Cs₂CoPt₂Se₄ [Fmmm, #69]
functional: r²SCAN+rVV10 shifted to the HSE06 gap
refractive index extrapolated to infinite wavelength: 2.57
ε∞: 6.58
index of refraction n for 589 nm light: 2.95
Δn (long-wavelength limit): 0.191
optical anisotropy Δn (589 nm): 0.242
direct-transition absorption onset at α = 1 × 10⁴ cm⁻¹: 2.01 eV

K₃NaPu₂O₆ [C2/c, #15]
functional: HSE
theoretical energy gap: 2.76 eV

FrSb(PO₄)₂ [P-3, #147]
functional: r²SCAN
energy spacing of the two uppermost valence bands: 0.00 eV

RbLuBeS₃ [Cmcm, #63]
functional: r²SCAN
E above hull: 19 meV per atom
E_coh: 4.75 eV/atom
D_calc: 4.25 g/cc

NaZnSbSe3 [P21/m], 121Sb Mössbauer spectrum
functional: r²SCAN+rVV10
Sb Mössbauer isomer shift with respect to InSb: -6.79 mm/s
signed quadrupole coupling constant (QCC) of Sb: 7.61 mm/s
principal component of the electric field gradient at the antimony site: -17.4 ×10²¹ V/m²
asymmetry parameter η of the Sb EFG tensor: 0.14

W3MoSe4S4 [P-6m2]
functional: r²SCAN+rVV10
electron DOS effective mass: 1.2 m0
NC (300 K): 3.5e+19 cm^-3
spacing of the two lowest CBs: 0.31 eV
effective mass of holes: 0.91 m0
hole density-of-states effective mass: 0.83 m0
effective density of states in the valence band at 300 K: 1.9e+19 cm^-3

CoPt₃Ge₄ [Pm, #6]
functional: r²SCAN
shortest Pt–Ge bond length: 2.40 angstrom
shortest Co–Ge bond length: 2.41 angstrom

CaPt4Zn4 [P42/nmc]
functional: r²SCAN
colour parameter L*: 79
colour parameter a*: -2
CIELAB yellow-blue coordinate b*: 3
C*ab: 3

LaY₅Mg₄ [P4/mmm, #123]
functional: r²SCAN
remark: metallic, and in good metals electrons carry most of the heat
K/μ: 1.82
longitudinal sound velocity vL: 4.14 km/s
shear sound velocity: 2.33 km/s
average acoustic velocity: 2.60 km/s
θD: 251 K
κ_min: 0.52 W m-1 K-1

Sc2AuGa [Fm-3m]
functional: r²SCAN
imaginary part of the interband dielectric function at 0.5 eV: 38
imaginary part of the interband dielectric function at 0.75 eV: 14
imaginary part of the interband dielectric function at 1 eV: 18
imaginary part of the interband dielectric function at 1.25 eV: 14
imaginary part of the interband dielectric function at 1.5 eV: 12
imaginary part of the interband dielectric function at 2 eV: 12

HfPd₁₄In [P4/mmm, #123]
functional: r²SCAN
plasma energy: 4.05 eV
Fermi velocity vF (rms): 3.32 ×10⁵ m/s
resistivity–mean free path product (ρλ): 11.9 ×10⁻¹⁶ Ω m²
min. plasma freq.: 3.62 eV
maximum plasma energy ħω_p: 4.25 eV
ρλ product along the best axis: 11.2 ×10⁻¹⁶ Ω m²

TmPaS4 [P2/m]
functional: r²SCAN+rVV10
effective mass of holes in a direction inclined at 6° to [10−1]: 0.57 m0
b-axis hole effective mass: 1.2 m0
effective mass of holes in a direction inclined at 12° to [101]: 3.4 m0

Hg3CdTe4 [P-43m]
functional: r²SCAN+rVV10
C_abs/V of a small sphere in water (400–700 nm): 12 μm²/μm³
C_abs/V of a small sphere in water (700–1350 nm): 2.1 μm²/μm³

La₃CuGa₃Ge₂ [P-62m, #189]
functional: r²SCAN
average QTAIM charge of La: 1.38 e
average QTAIM charge of Cu: -0.55 e
average QTAIM charge of Ga: -0.34 e
average QTAIM charge of Ge: -1.29 e

CaTiIrO6 [P-31c]
functional: r²SCAN
net magnetic moment μ: 0.00 μB/atom

KScGeSe3 [P21/m]
functional: r²SCAN+rVV10
average Bader volume of K: 21.5 Å^3
average Bader volume of Sc: 10.7 Å^3
average Bader volume of Ge: 18.7 Å^3
average Bader volume of Se: 35.4 Å^3